Simulation summary

formula, system, theory, remark, Arrhenius activation energy of desorption of the gaseous product (250 °C) [eV], log10 of the rate constant of desorption of the gaseous product in s⁻¹ (250 °C)
amorphous HfO2 with 6.7 OH per 100 Å² of surface, "reaction [C6H6N]* + Hf(OiPr)4 → OiPr* + [C6H6N]Hf(OiPr)3 (Hf(OiPr)4 = tetraisopropoxohafnium) at a full inhibitor layer of aniline (bound by aniline + OH* → C6H6N* + H2O; 4.2 per nm²), less one molecule per cell,, 1.19 nm² cell, gas at 10 Pa", transition-state theory on optB88-vdW//r2SCAN+rVV10, not checked against measurements; in the adsorbed product the ligand only bridges to the surface; one patch of a glass that a learned potential made; the separated products may be too high; with estimated vibrations, 1.29, 9.6